[rev-vdW-DF2//r2SCAN+rVV10] (0001) surface of ruthenium carrying 1.0 F per nm² on the terrace, etch step *RuO2F + *F → RuO2F2(g) (the Ru is an adatom, and takes F from the terrace), 1.01 nm² slab cell (remark: not checked against measurements; a structure isn't fully relaxed; its electronic state is in doubt): ΔE to the adsorbed final state, prior to desorption = 0.25 eV, energy to desorb the gaseous product = 4.63 eV